DFT results

Task: estimate the HSE06 on r2SCAN geometries result for a Zn atom (bonded to 4 O; 2.44 Å from the defect) at an O vacancy holding one H (charge +1; as H on metal; the missing O was bonded to 1 Ga and 2 Zn; nearest metals Ga at 1.7 Å, Zn at 1.8 Å, Zn at 2.4 Å, Zn at 3.3 Å and Zn at 3.4 Å) in amorphous InGaZnO4 of low density (5.53 g/cm³) (remark: such values missed their lab check; a learned potential made the glass).
Answer: QCC C_Q for Zn-67 27.8 MHz

Q: What does LAK on r2SCAN geometries give for a Zn atom (bonded to 4 O; 3.42 Å from the defect) at an O vacancy (charge 0; the missing O was bonded to 2 Ga and 1 Zn; nearest metals Ga at 1.4 Å, Ga at 1.4 Å, Zn at 2.1 Å, In at 3.1 Å and Zn at 3.2 Å) in a-InGaZnO (In:Ga:Zn = 1:1:2) (remark: such values missed their lab check; a learned potential made the glass)?
A: The QCC C_Q for Zn-67 is -18.6 MHz.

Task: estimate the LAK on r2SCAN geometries result for a Zn atom (bonded to 4 O at 1.91 to 2.08 Å) (the 2nd highest in coupling of 3 such) in a-InGaZnO (In:Ga:Zn = 2:2:1) (non-defective cell, melt-quench realization 1) (remark: such values missed their lab check; a learned potential made the glass; the sign means little, as η is near 1).
Answer: QCC C_Q for Zn-67 -22.7 MHz

Task: estimate the DFT (r2SCAN) result for a Zn atom (bonded to 4 O; 3.71 Å from the defect) at interstitial H (charge -1; as a hydroxyl; nearest metals Zn at 2.2 Å, Zn at 2.4 Å, Zn at 2.4 Å, Zn at 2.4 Å and Zn at 2.4 Å) in amorphous In-Zn oxide (In:Zn = 1:3) (remark: such values missed their lab check; a learned potential made the glass; it may ionize in a larger cell; metals trap two of the electrons, and in HSE06 such forms are almost never as stable as charge +1).
Answer: QCC C_Q for Zn-67 13.8 MHz and EFG asymmetry parameter η 0.21